1. Mn₃Fe₅ [Im-3m]: PBE electronic DOS in a window of about ±0.2 eV centered on the Fermi energy 1.176 states/eV per atom, degree of spin polarisation around EF 49.40 %, largest atomic spin magnetic moment 2.096 Bohr magnetons